At the r2SCAN+rVV10 level, rhombohedral AcMgGeCl in R-3m, no. 166 shows a volume of 27.6 Å³ per atom.

At the r²SCAN level, monoclinic Pd$_8$Ge$_2$Si in C2/m, no. 12 shows a volume of 14.9 Å³ per atom.

At the r2SCAN+rVV10 level, monoclinic Li$_3$InBr$_6$ in C2/c, no. 15 shows a volume of 24.6 Å³ per atom.

At the r²SCAN level, Pd3Cu2In in Cmmm shows a volume of 14.6 Å³ per atom.

At the r2SCAN+rVV10 level, triclinic Tl$_2$PuTe$_2$O$_8$ in P-1, no. 2 shows a volume of 17.7 Å³ per atom.

At the r²SCAN level, NaLaTe2O8 in I-4 shows a volume of 14.1 Å³ per atom.

According to r²SCAN, orthorhombic Ti$_6$SnSb in Amm2, no. 38 has a volume of 17.9 Å³ per atom.

According to r²SCAN, tetragonal Ti$_3$WRh$_2$ in P4/mmm, no. 123 has a volume of 15.1 Å³ per atom.

According to r²SCAN, tetragonal Ti$_5$Fe$_4$Pd in P4/mmm, no. 123 has a volume of 13.8 Å³ per atom.

According to r²SCAN, orthorhombic La$_3$Pt$_4$Sn$_4$ in Immm, no. 71 has a volume of 23.2 Å³ per atom.

According to r2SCAN+rVV10, tetragonal Ga$_2$AlSb$_3$ in I-4m2, no. 119 has a volume of 28.7 Å³ per atom.

According to r²SCAN, hexagonal ScNi$_2$Zn$_3$ in P6/mmm, no. 191 has a volume of 14.1 Å³ per atom.

According to r²SCAN, orthorhombic Ba$_2$Sn$_3$Sb in Fmmm, no. 69 has a volume of 36.7 Å³ per atom.

At the r2SCAN+U level, tetragonal Sr$_{10}$FeRu$_4$O$_{20}$ in I4/m, no. 87 shows a volume of 13.7 Å³ per atom.

According to r²SCAN, trigonal Ti$_3$NbIn$_2$ in P-3m1, no. 164 has a volume of 18.3 Å³ per atom.

At the r2SCAN+rVV10 level, monoclinic PbSeCl in C2/m, no. 12 shows a volume of 29.5 Å³ per atom.